BaGe3 (P63/mmc) was studied in r²SCAN, where its calculated energy gap equals 0.00 eV. When BaGe3 (P63/mmc) is measured, the band gap is 0 eV (P63/mmc, a metal, no gap). Within r²SCAN, rock-salt VN (Fm-3m) is found to have a wavelength of the reflectance dip of 450 nm and a R$_{min}$ at the reflectivity dip of 41 %.